Computed values

formula	space group	case	method	remark	result
low-density a-InGaZnO4 model with ρ = 5.24 g·cm⁻³	-	O atom (of a hydroxyl; neighbours Zn at 1.96 Å (which has 4 O), In at 2.13 Å (5 O); H at 0.966 Å; 0.97 Å from the defect) at interstitial H (charge +1; as a hydroxyl; nearest metals Zn at 2.5 Å, In at 2.7 Å, Ga at 3.2 Å, Ga at 3.4 Å and Zn at 3.5 Å), 1 eV broadening applied, energy calibrant: measured ZnO peak	LAK with a full core hole on r2SCAN geometries	such values missed their lab check; a learned potential made the glass	leading-edge position of the O K-edge XAS at σ_abs = 0.25 Mb 533.23 eV; centroid energy of the O K-edge absorption spectrum between 528 and 548 eV 539.28 eV; location of the 1st of 4 maxima in the O K-edge absorption cross-section 535.4 eV; absorption peak position E_peak at the O K edge (peak 2 of 4) 539.1 eV; photon energy at the 3rd of 4 O K-edge absorption maxima 542.9 eV; O K-edge NEXAFS peak position (4th of 4) 545.5 eV
2H-molybdenum disulfide	#194	S-site C (C_S), net spin moment: 0 μB for charge 0, 1 μB for charge -1	HISS	from an extrapolated curve; such barriers missed their lab check, and real ones can be far lower	height of the crossing point above the initial-state minimum in the configuration coordinate diagram, electron capture at q = 0 0.01 eV
amorphous oxide with a metal composition of In:Ga:Zn = 2:1:3	-	In atom (bonded to 5 O; to 6 O without the defect; 2.35 Å from the defect) at an O vacancy holding one H (charge -1; as H on metal; the missing O was bonded to 2 In and 1 Ga; nearest metals Ga at 2.0 Å, In at 2.4 Å, In at 2.4 Å, Zn at 3.1 Å and Ga at 3.1 Å)	HSE06 on r2SCAN geometries	such values missed their lab check, which had only other elements; a learned potential made the glass; it may ionize in a larger cell; metals trap two of the electrons, and in HSE06 such forms are almost never as stable as charge +1; includes a lasting rearrangement of the glass	C_Q (e²qQ/h) of ¹¹⁵In -238 MHz
parallel GaS homobilayer undergoing a sliding-induced stacking transition from AbbA BccB to AbbA CaaC	-	P = 1 GPa along the layer normal, ABC notation starting at the bottom, uppercase for anion sites	r2SCAN+rVV10	not checked against measurements	C12 (2D, monolayer) 22.9 N/m
rutile-type GeO2(110) slab with 1.9 HCl per nm² adsorbed on its originally bare surface	-	1.07 nm² slab cell	r2SCAN+rVV10	sensitive to the slab's thickness	VBM of the upper half of the slab vs. vacuum -8.16 eV; lowest unoccupied state in the upper half of the slab, referenced to the vacuum level -5.14 eV
initially bare bixbyite Y2O3(111) surface at an adsorbed HBr coverage of 0.5 nm⁻²	-	reaction HBr(g) → HBr(surface, split or whole), 1.94 nm² slab cell	rev-vdW-DF2//r2SCAN+rVV10	not checked against measurements	average reaction energy from zero to this coverage -3.30 eV
indium at the coincidence-lattice interface of rhodium (111) with the titanium-terminated (111) face of TiN	-	one impurity atom per 1.00 nm², near-coincidence match of 16:13 surface cells, in-plane rotation 13.9°, misfit accommodated by straining TiN -0.4% and -0.4%	GGA-PBEsol	the same calculation in r2SCAN missed its lab check; an idealized interface, with no sites tried inside the TiN; the conductor would break within itself first	Rice-Wang change in work of separation per solute atom, solute on the Rh fracture surface (negative if embrittling) -1.29 eV
excess Ir atom in non-crystalline WO3	-	charge state q = +3, electron chemical potential at midgap, average over the cells' most stable sites	r2SCAN+rVV10 on r2SCAN geometries	not checked against measurements; a learned potential made the glass; the glass settled further in some cells	solution energy referenced to bulk Ir -0.59 eV; dissolution energy with respect to a free Ir atom -8.17 eV
zincblende boron phosphide	#216	B-site Nb (Nb_B)	DD-RSH-CAM	less sure for a partly filled d or f shell; a charge may not be stable	double donor level (2+/1+) above Ev 0.44 eV; double donor level (2+/1+) below Ec 1.51 eV; donor level (1+/0) above Ev 0.62 eV; donor level (1+/0) below Ec 1.33 eV
tetragonal TiAl (titanium aluminide)	#123	cleavage along the (110) plane, L1_0 ordered structure	r²SCAN	this method missed its lab check; r2SCAN probably overstates the clean faces' magnetism; leaves out plastic flow and lattice trapping	Griffith K_Ic for the least tough crack-front direction 0.84 MPa m^0.5; mode I critical stress intensity factor from the Griffith criterion, maximized over crack-front directions 0.94 MPa m^0.5
Al(C2H5)3* → Al(C2H5)2* + C2H5* on F-precovered, Al-terminated RuAl(100) (11.2 F/nm²)	-	slab cell with a surface area of 1.07 nm²	optB88-vdW//rev-vdW-DF2	the same calculation in rev-vdW-DF2 missed its lab check on clean surfaces' barriers; the layer rearranges into a higher form than its reference, and a lower one may exist; it may split as it lands	activation energy from the adsorbed reactant 0.06 eV
TiCl4 on the Al-terminated (110) surface of Al3Ti precovered with 17.9 Ti/nm²	-	slab cell with a surface area of 1.4 nm²	optB88-vdW//rev-vdW-DF2	the same calculation in rev-vdW-DF2 missed its lab check on clean surfaces; the surface itself rearranges; the program warned about an electronic state; it may split as it lands	adsorbate binding energy (negative = attractive) -6.67 eV; adsorption energy difference from the bare surface (positive if weaker) -4.30 eV
bare cubic TaN(100), distorted	-	reaction HfCl3* → HfCl2* + Cl* (further dissociation; following HfCl4 → HfCl3* + Cl*; the grafted Hf is bonded to one N of the surface), 1.54 nm² cell	RPBE//r2SCAN+rVV10	not checked against measurements; its electronic state is in doubt; the ideal slab's distortion is peculiar to this cell	reaction energy (ΔE_rxn) 0.54 eV; reaction energy into the product at the optimal site identified 0.22 eV
β-gallium oxide	#12	Ca–vacancy defect pair (Ca_Ga–V_O), O site with 3 Ga neighbours at a mean 1.91 Å and Ga site with 6 O neighbours at a mean 2.00 Å, magnetic moment 1 μ_B at q = 0 and 0 μ_B at q = -1, metastable configuration at q = -1	HISS	one charge is never the lowest (negative U); such values missed their lab check	Franck–Condon energy EFC in final charge state 0, from the ground-state geometry of initial charge state -1 1.58 eV; Huang–Rhys factor S for relaxation in charge state 0 from the geometry of charge state -1 58; effective mode energy in charge state 0, one-dimensional 0/-1 configuration coordinate 24 meV; Franck–Condon energy EFC in final charge state -1, from the ground-state geometry of initial charge state 0 1.32 eV; Huang–Rhys factor S for relaxation in charge state -1 from the geometry of charge state 0 49; effective mode energy in charge state -1, one-dimensional 0/-1 configuration coordinate 23 meV
diffusion of the pair of substitutional B and a vacancy on Si sites in bulk C11b MoSi2	-	-	GGA-PBEsol	not checked against measurements	migration activation energy 0.61 eV
m-zirconia	-	interstitial C (C_i), total magnetic moment 1 μB for q = -1 and 0 μB for q = -2, metastable configuration at q = -1	HSE	one charge is never the lowest (negative U); such values missed their lab check	Franck–Condon energy EFC in final charge state -1, from the ground-state geometry of initial charge state -2 1.08 eV; Huang–Rhys factor S for relaxation in charge state -1 from the geometry of charge state -2 27; effective mode energy in charge state -1, one-dimensional -1/-2 configuration coordinate 34 meV; Franck–Condon energy EFC in final charge state -2, from the ground-state geometry of initial charge state -1 1.11 eV; Huang–Rhys factor S for relaxation in charge state -2 from the geometry of charge state -1 24; effective mode energy in charge state -2, one-dimensional -1/-2 configuration coordinate 41 meV